First-principles data

* p(2×2)-O/Ir(111) (0.25 ML, fcc hollow), Cl atom (bonded to 2 Ir of the surface) of reacted SiCl4 (split into Cl3Si (on Ir and O) and Cl (on Ir)), coverage 0.98 per nm²: PBEsol ΔSCF on r2SCAN+rVV10 geometries (remark: its lab check passed, but had no case like this; other products may be lower) Cl 2p3/2 core-level binding energy (CLBE, Fermi-level reference, aligned to one measured peak) 198.24 eV
* c-In2O3, vacant indium site (Va_In), charge +2, spin 3/2, on the In site with 6 O at a mean 2.19 Å, about C2 symmetry, nucleus: In with 6 O at 2.12 to 2.47 Å, 4.16 Å from the atom with the most spin, mean of 2 alike: DD-PBE0 on HSE06 geometries (remark: a lower, rearranged state exists; the state is in doubt; the ground state is unsure) NQCC of ¹¹⁵In 210 MHz, net unpaired spin inside the atomic Voronoi polyhedron -0.001 electrons
* the reaction ZnI* + H* → Zn* + HI* on Cu(111): harmonic transition-state theory on RPBE//rev-vdW-DF2 (remark: a lower minimum lies just before the saddle; only an estimate, as no saddle converged) log10 of the forward rate constant in s⁻¹ at 200 °C, per site at unit coverages -4.2, log10 of the forward rate constant in s⁻¹ at 300 °C, per site at unit coverages -0.9, log10 of the forward rate constant in s⁻¹ at 400 °C, per site at unit coverages 1.4
* non-crystalline In–Ga–Zn oxide with [In]:[Ga]:[Zn] = 3:1:1, O atom (bonded to 1 In and 2 Ga; 1.79 Å from the defect) at interstitial H (charge +1; as a hydroxyl; nearest metals In at 2.6 Å, In at 2.7 Å, In at 2.8 Å, Ga at 2.8 Å and In at 3.0 Å): DFT (r2SCAN) (remark: not checked against measurements; a learned potential made the glass; without the cell's charged background, about 0.2 eV higher per unit of positive charge; with the core hole its sign may differ) initial-state contribution to the O 1s binding energy shift from the average over O atoms in the defect-free film 0.64 eV, initial-state O 1s core-level binding energy shift relative to the same atom in the defect-free structure 0.45 eV
* S substituting for one Pd atom in the first layer of the Pd(111) surface: rev-vdW-DF2 (remark: this method missed its lab check on pure metals) energy to replace one palladium atom with sulfur, using gaseous H2S minus H2 as the source and solid palladium as the sink -1.05 eV, energy of segregation from the corresponding site 4.5 Å deep to this site (negative if favorable) -0.99 eV
* amorphous indium gallium oxide (In:Ga = 1:2 in atomic ratio) with interstitial oxygen, at a site where it rests at charge 0 as a peroxide ion, with O bonded to Ga at 1.95 Å, In at 2.18 Å, and O bonded to In at 2.14 Å, In at 2.15 Å: DD-PBE0 (remark: a learned potential made the glass; not checked against measurements, and a related check on crystals missed; a single hole may be bound too weakly; one site in one model; includes a lasting rearrangement of the glass) charge-state transition level (-/0) under the CBM 0.72 eV, charge-state transition level (2-/-) under the CBM 2.07 eV, charge-state transition level (-/0) referenced to the VBM 3.36 eV, charge-state transition level (2-/-) referenced to the VBM 2.01 eV
* a free-standing (111) film of 5 cation layers cut from cubic P-43m ZrO2, at -3% biaxial strain, bare, held to its symmetry: one-shot HSE06 on r2SCAN+rVV10 orbitals and geometries (remark: not checked against measurements; keeps its phase only while its symmetry is held; the k-mesh can miss a band edge) IP of the P+ surface 7.71 eV, VBM depth below the vacuum level of the negative polar face 8.21 eV, electron affinity (positive polarization face) 2.24 eV, electron affinity χ of the negatively poled surface 2.74 eV, calculated Eg (counting any surface states) 5.5 eV
* cubic Ni3Ga (space group Pm-3m, No. 221), (111) CTB: RPBE on r2SCAN geometries (remark: not checked against measurements) fault energy per unit area 15.8 mJ/m²
* the reaction CH2NH* → CH2* + NH* on N-terminated ε-TaN(10-11): RPBE//rev-vdW-DF2 energy barrier for the surface reaction from the adsorbed initial state 1.42 eV, Ea,app (from the gas-phase reactant) -1.02 eV
* reaction of [BF2(OH)2]⁻ with H2O in water to give [BF(OH)3]⁻ and HF, undissociated molecules at 1 mol/L in pure water, no explicit solvent: LC-ωPBE-D3(BJ)/SMD//B3LYP-D4 (remark: ωB97M-V favors borates' fluorination far too much, to judge by measurements; the continuum hydrates HF too weakly) ΔG_rxn at 25 °C 54.5 kJ/mol
* HfO2 (space group Pca21), Si on Hf's site, charge +1, spin 1/2, about C1 symmetry, nucleus: O with 1 Si at 1.78 Å and 2 Hf at 2.48 to 2.72 Å, with the most spin: DD-PBE0 on HSE06 geometries (remark: the electron may be partly the host's own) isotropic hyperfine parameter a for ¹⁷O -46.8 MHz, oxygen-17 anisotropic hyperfine constant b, defined by A∥ = a + 2b -111 MHz, ¹⁷O quadrupole coupling constant -10.7 MHz, net unpaired spin inside the atomic Voronoi polyhedron 0.709 electrons
* Langmuir–Hinshelwood step HCl* + O* → OH* + Cl* on Si-terminated tetragonal WSi2(112): rev-vdW-DF2 (remark: not checked against measurements; the surface itself rearranges) reaction energy relative to isolated adsorbed species, without coadsorbate interactions -1.72 eV
* GaN (space group P63mc, No. 186), periodically ordered alloy containing 1 Sc_Ga per 4 Ga lattice sites, wurtzite structure, neutral Ga3ScN4 cell of symmetry P3m1, Sc fills whole (0001) planes, in tension along [0001], other stresses relaxed: DFT (r2SCAN) lateral strain ε_lat normal to the plane containing the load axis and [2-1-10] at 15% longitudinal tensile strain -1.9 %, lateral strain ε_lat normal to the plane containing the load axis and [2-1-10] at 16.2% longitudinal tensile strain -1.9 %, lateral strain ε_lat normal to the plane containing the load axis and [2-1-10] at 17.5% longitudinal tensile strain -1.8 %
* amorphous InGaZnO4 generated with a cooling rate of 3 K/ps, O atom (bonded to 1 In, 1 Ga and 1 Zn; to 2 In, 1 Ga and 1 Zn without the defect; 1.60 Å from the defect) at interstitial H (charge -1; as a hydroxyl; nearest metals Ga at 2.3 Å, Zn at 2.5 Å, Zn at 2.6 Å, In at 3.0 Å and Zn at 3.1 Å): DFT (r2SCAN) (remark: such values missed their lab check; a learned potential made the glass; it may ionize in a larger cell; metals trap two of the electrons, and in HSE06 such forms are almost never as stable as charge +1; the sign means little, as η is near 1) nuclear quadrupole coupling constant C_Q of ¹⁷O -3.67 MHz, ηQ 0.96
* polar orthorhombic (Pca21) Hf0.5Zr0.5O2 with Mg on 3.12% of the cation sites and compensating vacancies on 1.56% of the O sites, (001) film at -2% biaxial strain, one quasi-random Zr16Hf15MgO63 cell, uniform polarization reversal with the polar and spacer layers swapping roles: HSE06 on r2SCAN+rVV10 geometries (remark: not checked against measurements) ferroelectric switching barrier 58.3 meV per formula unit
* formation of [Ni(C3H5O3)(H2O)4]⁺ from [Ni(H2O)6]²⁺ and C3H5O3⁻ with release of 2 H2O in aqueous solution, ligand, in any protonation state: L-lactate: ωB97M-V/SMD//B3LYP-D4 with no outer waters (remark: this method missed its lab check; the method's mean absolute error on like measurements is 8.1 log units) log10 K_assoc at T = 25 °C 7.3, standard Gibbs energy of reaction (ΔrG°) at 25 °C -41.9 kJ/mol